Computed values

Calculations on Ni at the Σ5 (210)[001] symmetric tilt grain boundary in fcc Ag (one solute atom per 0.75 nm²) with DFT (PBEsol) (remark: the same calculation in r2SCAN missed its lab check) yield an E_seg at the most favorable segregation site, relative to a substitutional site in bulk Ag (negative if bound) of -0.29 eV.